With PBEsol, we obtain for TaNb3As2P2 (space group Cm) (+2% biaxial strain in the (001) plane, other dimensions held) an E(ε) − E(0) of 16.12 meV atom⁻¹ and a direction-averaged in-plane stress σip (positive for tension) of 7.787 GPa. Calculations on Tl₂TeCl₆ (space group Fm-3m) (+0.75% (001) biaxial strain) with LDA yield a calculated density of 5.403 g cm⁻³, an avg. NN distance rNN of 2.712 Å, a minimum distance from Te to its nearest neighbors of 2.503 Å, a distance from Te to its farthest first-shell neighbor of 2.510 Å and a (001) out-of-plane strain of -0.848 %. Calculations on a sheet of ZnO (+1.5% biaxial strain in its plane) with HSE06@PBE yield a conduction band minimum below the vacuum level of 3.31 eV. With LDA+SOC, we obtain for CuIn (space group R-3m) a DOS near EF (about ±0.2 eV) of 0.357 states/eV per atom. With PBE, we obtain for an ultrathin sheet of CoRhS₂Br₂ (constrained to the CoCrS₂Br₂ lattice) (remark: doubtful) a workfunction of 5.70 eV. Calculations on β-PbO2 (space group P42/mnm) (-2% uniaxial strain along [001]) with SevenNet-l3i5 (machine-learned potential) yield a softest optical mode frequency at q = 0 (negative if unstable) of 59.79 cm-1. With LDA, we obtain for NbCo₂Ge (space group Fm-3m) (at 8 GPa) a DOS near EF (about ±0.2 eV) of 1.195 states/eV per atom, a ⟨vF⟩ of 1.733 10⁵ m/s, a spin polarisation near the Fermi level of -50.67 % and a highest spin moment of any atom of 0.619 Bohr magnetons. Calculations on Sn₂Si₃ (space group Imm2) (-1% (100) biaxial strain) with GFN1-xTB (tight binding) yield a volume of 25.4 Å³/atom. With rSCAN, we obtain for InGaO₃ (space group Cm) (+2% strain applied along the [001] axis) a calculated minimum direct band gap of 1.839 eV. As measured, unstrained InGaO3 (β-Ga2O3 type, C2/m) has a band gap of 3.3 eV (approximate). Calculations on La₄N₂Se₃ (space group Pnnm) with HSE06 yield a calculated minimum direct band gap of 2.204 eV. Calculations on rhombohedral perovskite LaAlO₃ (+0.8% strain applied along the [1-100] axis) with LDA yield a calculated band gap of 3.57 eV. Experiment gives unstrained LaAlO3 (perovskite, R-3c) a band gap of 5.6 eV. With HSE06@PBE, we obtain for B8 MgTe a calculated band gap of 1.51 eV. When MgTe (phase not stated) is measured, the band gap is 3.5 eV (approximate). Calculations on LuRh₃B₂ (space group P6/mmm) with PBEsol yield a calculated density of 11.04 g cm⁻³, an avg. NN distance rNN of 2.331 Å, an a-axis lattice constant of 5.320 Å, a c of 3.102 Å and an average nearest-neighbor distance at the 4-coordinate Rh site of 2.183 Å. Calculations on fluorite-type BaCl₂ with PET-MAD-S 1.6 (machine-learned potential) yield a bulk modulus K of 31 GPa. Measurements on BaCl2 (Pnma) find a bulk modulus of 47.2 GPa. Calculations on rocksalt HfN with PBEsol (remark: without LO-TO splitting) yield a top zone-centre optical mode of 510 cm-1. Calculations on GeSi₃O₈ (space group C2/m) (-1% (010) biaxial strain) with HSE06@PBE yield a calculated minimum direct band gap of 6.193 eV. With r2SCAN, we obtain for Li₂BaTa₂O₇ (space group I4/mmm) (-1.5% strain applied along the [110] axis) a calculated band gap of 2.67 eV. With PET-OMat-S (machine-learned potential), we obtain for wurtzite SiGe (space group P6₃mc) a bulk modulus K of 72 GPa. With PW91, we obtain for antifluorite Mg₂Pb a softest optical mode frequency at q = 0 (negative if unstable) of 157.8 cm-1. With PBE, we obtain for AlScInN₃ (space group C2/m) (C2 ordered phase, 57% dissimilar pairs) (remark: doubtful: it includes the strain energy of another functional's geometry) an energy relative to the ordered Imm2 structure of -14.33 meV atom⁻¹. Calculations on Hf₄N₄SO (space group Cm) with SevenNet-0+D3(BJ) (machine-learned potential) yield an enthalpy of formation of -1.75 eV per atom. Calculations on CdZnTe₂ (space group P3m1) (-0.8% strain applied along the [1-100] axis) with SevenNet-l3i5 (machine-learned potential) yield an E(ε) − E(0) of 0.242 meV atom⁻¹ and an axial stress under uniaxial loading (tensile positive) of -0.291 GPa. Calculations on YScO3 (space group P63/mmc) with MACE-MPA-0 (machine-learned potential) yield a bulk modulus K of 140 GPa. Calculations on SbBAs2 (space group P3m1) with rev-vdW-DF2 yield an enthalpy of formation of 0.37 eV per atom. With PET-OMat-S (machine-learned potential), we obtain for PdAu₂In₃ (space group R3m) (at 2 GPa) a volume of 22.5 Å³/atom. Calculations on Ba₂PbTiO₆ (space group Fm-3m) with PBE yield a Voigt–Reuss–Hill shear modulus of 77.75 GPa, a modulus of elasticity (Hill average) of 194.6 GPa, an elastic stiffness coefficient c11 of 235.4 GPa, an elastic stiffness coefficient c12 of 78.16 GPa and an elastic stiffness coefficient c44 of 77.16 GPa. With SevenNet-l3i5 (machine-learned potential), we obtain for rhombohedral Sb (space group R-3m) a softest optical mode frequency at q = 0 (negative if unstable) of 94.82 cm-1. Calculations on Mg₃SSeTe (space group P3m1) with PW91 yield a softest optical mode frequency at q = 0 (negative if unstable) of 68.12 cm-1. Calculations on Hf2Zr2TiN5 (space group R-3m) with rSCAN yield a DOS near EF (about ±0.2 eV) of 0.366 states/eV per atom. With HSE06, we obtain for HfTiSnSiO8 (space group I-4m2) (at 4 GPa) a calculated band gap of 4.36 eV. With PET-OMat-S (machine-learned potential), we obtain for PdNi₃Si₄ (space group Pm) a Voigt–Reuss–Hill shear modulus of 60.02 GPa and a modulus of elasticity (Hill average) of 159.8 GPa. With PBE, we obtain for Ni2Cu9In9 (space group P2/m) an enthalpy of formation of -0.04 eV per atom.